Computed values

formula; symmetry; method; remark; energy of mixing from RbLaSn2O6 and KLaSn2O6 in the P4/mmm structure [meV/atom]
ordered K₀.₅Rb₀.₅LaSn₂O₆; I4/mmm, tetragonal; HSE06 hybrid DFT; doubtful: it includes the strain energy of another functional's geometry; 0.246